r2SCAN run on monoclinic gallium sesquioxide, complex formed by an O-site vacancy and In replacing Ga, charge 0, on the O site with 3 Ga at 1.84 to 1.94 Å and the Ga site with 4 O at 1.84 to 1.87 Å, atom: O with 2 Ga at 1.90 to 1.91 Å and 1 In at 2.08 Å, 2.1 Å from the defect finished: ground-state Bader charge of O = -1.29 e, Δq_Bader(O) relative to the pristine bulk = 0.01 e
HSE06 on r2SCAN geometries run on boron nitride (F-43m), (111) nanotwin three interplanar spacings thick, upper and lower faces combined (remark: not checked against measurements) finished: fault energy per unit area = 190 mJ/m²
r2SCAN run on In2O3 in the amorphous phase, H atom (neighbours In at 1.88 Å (which has 4 O), In at 2.10 Å (5 O); nearest O at 2.70 and 2.72 Å) at an O vacancy holding two H (charge +2; as one H on metal and a hydroxyl; the missing O was bonded to 4 In; nearest metals In at 2.1 Å, In at 2.5 Å, In at 2.8 Å, In at 2.9 Å and In at 3.5 Å) (remark: such values missed their lab check, which had only other elements; a learned potential made the glass) finished: ²H quadrupole coupling constant C_Q = 0.033 MHz, EFG asymmetry parameter η = 0.73
r2SCAN ΔSCF on r2SCAN+rVV10 geometries run on amorphous SiO2 with a surface Si-CH3 density of 4.1 nm⁻², O atom (in a molecule with no bond to the surface; bonded to C) of intact adsorbed benzaldehyde, adsorption density 0.69 nm⁻² (remark: not checked against measurements; one small patch, and a learned potential made the glass; at best metastable, as a reacted form is lower) finished: core-level O 1s binding-energy shift (relative to O bonded to C in gaseous benzaldehyde) = -1.10 eV, initial-state part of the O 1s shift (relative to O bonded to C in gaseous benzaldehyde) = -0.13 eV, final-state (screening) part of the O 1s shift (relative to O bonded to C in gaseous benzaldehyde) = -0.97 eV
scalar-relativistic CCSD(T) run on single gas-phase pair of neutral Li and Rh atoms, state: lowest found, energy reference: free atoms (remark: not checked against measurements) finished: interaction energy at a separation of 0.8 Å = 59.10 eV, interaction energy at a separation of 0.9 Å = 35.39 eV, interaction energy at a separation of 1 Å = 20.98 eV, interaction energy at a separation of 1.1 Å = 12.33 eV, interaction energy at a separation of 1.2 Å = 7.202 eV, interaction energy at a separation of 1.3 Å = 4.175 eV
PBEsol (partly with r2SCAN force constants) + T-matrix and Boltzmann transport run on tetragonal rutile tin(IV) oxide, N replacing O, charge state q = 0, spin S = 1/2, defect density 1×10²⁰ cm⁻³ (remark: the same calculation in r2SCAN missed its lab check; leaves out scattering by the defect's spin or reorientation) finished: mean phonon-defect scattering rate at 1.5 THz (mass perturbation only) = 0.00023 ns⁻¹, mean phonon-defect scattering rate at 2 THz (mass perturbation only) = 0.00069 ns⁻¹, mean phonon-defect scattering rate at 3 THz (mass perturbation only) = 0.0049 ns⁻¹, mean phonon-defect scattering rate at 4 THz (mass perturbation only) = 0.028 ns⁻¹, mean phonon-defect scattering rate at 6 THz (mass perturbation only) = 0.68 ns⁻¹, mean phonon-defect scattering rate at 8 THz (mass perturbation only) = 2.3 ns⁻¹
r2SCAN+rVV10 run on pristine β-Si3N4(0001), Cl atom (bonded to H, and to Si of the surface) of intact adsorbed HCl, adsorption density 0.67 nm⁻² (remark: the surface is metastable, as it has a lower form; at best metastable, as a reacted form is lower) finished: bonded Cl–H distance = 1.30 Å, adsorbate–substrate bond distance d(Cl–Si) = 2.35 Å, height relative to the topmost heavy atom of the surface before adsorption = 1.6 Å
r2SCAN+rVV10 run on bare (0001) face of ruthenium, reaction Hf(NMe2)4 → Hf(NMe2)3* + NMe2* (Hf(NMe2)4 = tetrakis(dimethylamido)hafnium) at a full inhibitor layer of benzaldehyde (bound by benzaldehyde → C7H5O* + ½ H2; 2.5 per nm²), less one molecule per cell,, surface cell area 1.57 nm² (remark: the inhibitors move aside, over an unknown barrier) finished: transition-state Bader charge of the reacting Hf atom = 2.43 e, transition-state Bader charge of the reacting N atom = -1.06 e
r2SCAN-D4//ωB97X-D3(BJ) run on O⁻ formation from gaseous TaOI2 by electron-induced ion-pair dissociation, leaving TaI2⁺ (remark: not checked against measurements) finished: reaction threshold energy from thermochemistry at 0 K = 14.07 eV
ωB97M-V//r2SCAN+rVV10 run on amorphous HfO2 with 6.7 F per nm², reaction BuSH → SBu* + H* (by S-H scission; BuSH = butanethiol), 1.19 nm² cell (remark: r2SCAN+rVV10 missed its lab check on barriers; one patch of a glass that a learned potential made; the slab has a lower form) finished: transition-state energy referenced to the reactants at infinite separation = -0.43 eV
PBEsol ΔSCF on r2SCAN+rVV10 geometries run on clean amorphous InGaZnO4 surface, surface O atom (bonded to Ga and In, and to Al of the adsorbate; 0.2 Å below the adsorbate-free surface's top heavy atom) beside reacted AlMe3 (split into C2H6Al (on O and Zn) and CH3 (on In)), adsorption density 0.86 nm⁻² (remark: its lab check passed, but had no case like this; one small patch, and a learned potential made the glass; other products may be lower) finished: oxygen 1s ionisation energy referred to the adsorbate-free surface's vacuum level after calibration against a single measured line = 536.77 eV, ΔEB(O 1s) relative to the substrate line = 0.68 eV
PBEsol (partly with r2SCAN force constants) + T-matrix and Boltzmann transport run on 4H-SiC (P63mc), Na on Si's site, 4H polytype, quasi-cubic (k) Si site, neutral, 3 unpaired electrons, 1e20 defects/cm³, averaged over directions (remark: the same calculation in r2SCAN missed its lab check; leaves out scattering by the defect's spin or reorientation; the change in the bonds probably reaches beyond the atoms calculated; from a small supercell, whose images affect the defect strongly) finished: lattice thermal conductivity reduction at 300 K = 61 %, thermal resistivity increment ΔW (300 K) = 3.6 m K/kW
PBEsol at r2SCAN's lattice run on diamond cubic Si (Fd-3m), N on Si's site next to interstitial H, charge 0, C3v symmetry, local vibrational mode: the 2nd highest of 3, 2-fold degenerate finished: harmonic mode frequency ω (64-site supercell, Brillouin zone sampled at one point) = 680 cm^-1
RPBE on r2SCAN geometries run on V_Ti in a-TiSi, average over sites (remark: not checked against measurements; a learned potential made the glass; sites were chosen for an easy hop of the host's atom) finished: vacancy formation energy relative to bulk Ti = 2.14 eV
rev-vdW-DF2 run on one F atom filling a single Co vacancy 3.8 Å beneath the Co/Si-terminated (110) facet of CoSi2, fluorine relaxes away from the ideal site finished: vertical position of F above the clean surface's outermost atoms = -2.65 Å, shift of F from its lattice site = 1.15 Å, d_min(F–Si) = 1.86 Å, F Bader charge = -0.98 e, largest shift in a host atom's position = 0.42 Å
ωB97M-V//ωB97X-D3(BJ) run on gas-phase dissociation InCl2(OSiMe3)⁺ → InCl(OSiMe3)⁺ + Cl (remark: not checked against measurements) finished: E_diss at 0 K = 2.10 eV
HSE06 on r2SCAN geometries run on amorphous In-Ga-O with In:Ga = 2:1, Ga atom (bonded to 4 O; to 5 O without the defect; 2.19 Å from the defect) at an O vacancy (charge 0; the missing O was bonded to 3 In and 1 Ga; nearest metals In at 1.7 Å, In at 2.0 Å, Ga at 2.2 Å, In at 2.7 Å and Ga at 3.3 Å) (remark: such values missed their lab check; a learned potential made the glass; includes a lasting rearrangement of the glass; the sign means little, as η is near 1) finished: ⁷¹Ga quadrupole coupling C_Q (eQV_zz/h) = -11.2 MHz
r2SCAN + T-matrix and Boltzmann transport run on wurtzite AlN (P63mc), Sb on Al's site, charge +2, no free-carrier scattering, 1e20 defects/cm³ (remark: this method missed its lab check on dopants that give free carriers; the defect's scattering is probably a little low) finished: mean defect scattering rate of 2 THz phonons = 2.3 ns⁻¹, mean defect scattering rate of 3 THz phonons = 24 ns⁻¹, mean defect scattering rate of 4 THz phonons = 250 ns⁻¹, mean defect scattering rate of 6 THz phonons = 130 ns⁻¹, mean defect scattering rate of 8 THz phonons = 93 ns⁻¹, mean defect scattering rate of 12 THz phonons = 90 ns⁻¹
PBE0-D3(BJ) run on gas-phase reaction Zn(NMe2)2 + HF → ZnF(NMe2) + HNMe2 (remark: not checked against measurements) finished: enthalpy of reaction at 298 K = -55.8 kJ mol⁻¹, ΔS_rxn at 298 K and 1 bar = 35 J/(mol K)
ωB97M-V//ωB97X-D3(BJ) run on gas-phase reaction MoCl5 + Si(NH2)(OSiH3)3 → Mo(NH2)Cl4 + SiCl(OSiH3)3, second reactant: a molecular model of an amino group on oxide; surface modeled: silicon oxynitride finished: quantum tunnelling correction factor at 100 °C from the Eckart model for the highest transition state = 1, quantum tunnelling correction factor at 200 °C from the Eckart model for the highest transition state = 1, quantum tunnelling correction factor at 300 °C from the Eckart model for the highest transition state = 1, quantum tunnelling correction factor at 400 °C from the Eckart model for the highest transition state = 1
r2SCAN+rVV10 on rescaled rev-vdW-DF2 geometries run on Si-on-Mo antisite defect 1.5 Å under the Si-terminated (110) face of Mo3Si, silicon relaxes away from the ideal site (remark: the same calculation in rev-vdW-DF2 missed its lab check on pure metals) finished: reaction energy ΔE for host + Si(s) → Si-substituted host + Mo(s) = 0.53 eV, E_segr from a like site at 4.1 Å depth to this site (negative if exothermic) = -0.63 eV
transition-state theory on HSE06//r2SCAN+rVV10 with r2SCAN+rVV10's prefactor run on single Cl adatom on clean α-Al2O3(0001) (remark: the same calculation in r2SCAN+rVV10 missed its lab check on barriers) finished: rate constant k_hop(25 °C) per path, easiest direction = 210 s⁻¹, rate constant k_hop(100 °C) per path, easiest direction = 24000 s⁻¹, rate constant k_hop(250 °C) per path, easiest direction = 5e+06 s⁻¹, rate constant k_hop(400 °C) per path, easiest direction = 9.8e+07 s⁻¹
RPBE on rescaled rev-vdW-DF2 geometries run on B substituting for one Si atom at a depth of 5.1 Å in Si-terminated PtSi(011), lattice constants ordered b < a < c (remark: the same calculation in rev-vdW-DF2 missed its lab check on pure metals) finished: B-on-Si defect formation energy E_f (chemical potentials: gas-phase BH3 − 3/2 H2 for B, elemental solid for Si) = 0.56 eV
detailed balance with unit sticking on r2SCAN+rVV10//rev-vdW-DF2 run on SiI3OC(CH3)(CHC(CH3)(O))/CoSi(100) (Co/Si termination) (remark: the same calculation in rev-vdW-DF2 missed its lab check on binding energies; a lower, chelated state may have been missed; the slab's lower magnetic state isn't used) finished: log10 of the thermal desorption rate constant k_des in s⁻¹ at 200 °C = -11.7, log10 of the thermal desorption rate constant k_des in s⁻¹ at 300 °C = -6.1, log10 of the thermal desorption rate constant k_des in s⁻¹ at 400 °C = -2.3
r2SCAN+rVV10 run on bare (110) face of copper, reaction BuSH → SH* + C4H9* (BuSH = butanethiol), surface cell area 1.08 nm² finished: dTS(C–S) of the bond cleaved in the reaction = 2.39 Å, lower bound on the imaginary frequency along the reaction coordinate at the transition state = 387 cm^-1
r2SCAN on r2SCAN+rVV10 geometries run on RuAl(110) (clean surface), surface Al atom (bonded to 6 Ru and 3 Al, and to Cl of the adsorbate; level with the adsorbate-free surface's top heavy atom; one of 2 alike) beside reacted SiMe2Cl2 (split into C2H6Si (on Ru) and 2 × Cl (on Al and Ru)), adsorption density 1.00 nm⁻² (remark: other products may be lower) finished: ground-state Bader charge of Al = 1.86 e, Bader charge on Al in the core-hole state, including the charge of the hole = 0.54 e
r2SCAN+rVV10 run on antiparallel HfS2 homobilayer with the stacking sequence AbC AcB, at 1 GPa vertical pressure, sites listed from the bottom up, capitals for anions (remark: not checked against measurements) finished: interlayer gap Δz between the interfacial atomic planes = 2.957 Å, electrostatic potential offset between vacuum plateaus (top minus bottom) = 35.9 mV, rigid-layer shear mode frequency = 16.2 cm^-1, rigid-layer LBM frequency = 37.8 cm^-1, difference in mean electrostatic potential at the atomic sites (upper layer minus lower) = 26.7 mV, interlayer charge transfer (electrons moved from the lower to the upper layer) = -0.85 ×10¹² cm⁻²
CCSD(T)//ωB97X-D3(BJ) run on H⁻ formation from gaseous TiHF by electron-induced ion-pair dissociation, leaving TiF⁺ (remark: not checked against measurements) finished: reaction threshold energy from thermochemistry at 0 K = 9.10 eV
ωB97M-V//ωB97X-D3(BJ) run on gas-phase ligand exchange Ir(MeCp)(chd) + AlCl3 → Ir(chd)Cl + Al(MeCp)Cl2, chd: 1,3-cyclohexadiene finished: quantum tunnelling correction factor at 100 °C from the Eckart model for the highest transition state = 1, quantum tunnelling correction factor at 200 °C from the Eckart model for the highest transition state = 1, quantum tunnelling correction factor at 300 °C from the Eckart model for the highest transition state = 1, quantum tunnelling correction factor at 400 °C from the Eckart model for the highest transition state = 1
HISS run on near-interface O vacancy in HfO2/Si(001), depth 6.5 Å in a-HfO2 from interface 1, top Si(001) face/HfO2, site bound to 3 Hf (remark: one site in one model; shallow levels aren't counted; a lower structure may be missing) finished: thermodynamically stable charge state with the Fermi level at the Si valence band maximum = 2 e, defect charge state with the Fermi level at the Si conduction band edge = 1 e
a collision-limit estimate on ωB97M-V//PBE0-D3(BJ) run on gas-phase reaction Ga(tBu)Cl2 → GaCl2 + tBu (remark: not checked against measurements) finished: log10 of an upper bound on the high-pressure rate constant in s⁻¹ at 200 °C = -10.2, log10 of an upper bound on the high-pressure rate constant in s⁻¹ at 300 °C = -5.0, log10 of an upper bound on the high-pressure rate constant in s⁻¹ at 400 °C = -1.4
PBE0-D3(BJ) run on gaseous Sc(dmamp)3, dmamp: 1-dimethylamino-2-methyl-2-propoxo finished: shortest Sc-O distance, centre to ligand = 1.961 Å, max. Sc-O bond length (central atom to ligand) = 1.985 Å, shortest Sc-N distance, centre to ligand = 2.383 Å, max. Sc-N bond length (central atom to ligand) = 2.625 Å, IAO charge on the central Sc = 1.35 e, net atomic charge of the central scandium atom by Bader partitioning = 2.09 e